RbCa₂Ta₃O₁₀ (P4/mmm) was studied in r²SCAN, where its magnetic moment equals 0.00 μB per atom.

Within GGA-PBE, BiI3 (R-3c) is found to have a magnetic moment of 0.00 μB per atom.

Within r²SCAN+D4, LiOH·3H2O (P21/m) is found to have a magnetic moment of 0.00 μB per atom.

Within r²SCAN, Sr₃Pr₄O₉ (R3) (remark: 4f moments left out) is found to have a magnetic moment of 0.00 μB per atom.

Within GGA-PBE, AuIrF₈ (P2₁) is found to have a magnetic moment of 0.00 μB per atom.

Zr₂V₄N₃ (P-42₁m) was studied in GGA-PBE, where its magnetic moment equals 0.00 μB per atom.

Within r²SCAN, UTaCN (Pnma) is found to have a magnetic moment of 0.00 μB per atom.

Within r²SCAN, CuMo₂Br₃Cl₄ (P2₁/m) is found to have a magnetic moment of 0.00 μB per atom.

Within r²SCAN+rVV10, Pt2SnS6 (P-31m) is found to have a magnetic moment of 0.00 μB per atom.

Within r²SCAN, Na₅TlS₄ (Pmn2₁) is found to have a magnetic moment of 0.00 μB per atom.

Within r²SCAN, Li₄MgN₂ (R3m) is found to have a magnetic moment of 0.00 μB per atom.

Within HSE06, Cs₄Fe₂O₃Te₂ (P-3m1) is found to have a magnetic moment of 0.00 μB per atom.

Y2Br3 (C2/m) was studied in r²SCAN+D4, where its magnetic moment equals 0.00 μB per atom.

Li₃Be₂Ga₂F₁₃ (P3) was studied in r²SCAN, where its magnetic moment equals 0.00 μB per atom.

Within r²SCAN, BaSiH₂ (Pnma) is found to have a magnetic moment of 0.00 μB per atom.

CsRu₂As₂ (I4/mmm) was studied in r²SCAN, where its magnetic moment equals 0.00 μB per atom.

Within r²SCAN+rVV10, KSc2Se6 (Immm) is found to have a magnetic moment of 0.00 μB per atom.

Sm2MnCrO6 (P21/c) was studied in r²SCAN (remark: 4f moments left out; the magnetic order is undecided), where its magnetic moment equals 0.10 μB per atom.

HoAgF4 (I41/amd) was studied in r²SCAN (remark: 4f moments left out), where its magnetic moment equals 0.00 μB per atom.

Ag₂HgSnS₄ (Pmn2₁) was studied in GGA-PBE, where its magnetic moment equals 0.00 μB per atom.

Co₃Zn₂ (P4₁2₁2) was studied in r²SCAN, where its magnetic moment equals 1.00 μB per atom.

Within r²SCAN+rVV10, Cs₃Sb (Pm-3m) is found to have a magnetic moment of 0.00 μB per atom.

Within r²SCAN, LiYb₂MgSn₂ (P-6m2) is found to have a magnetic moment of 0.00 μB per atom.

Within r²SCANh, BaCuO₂Br (Cmcm) is found to have a magnetic moment of 0.00 μB per atom.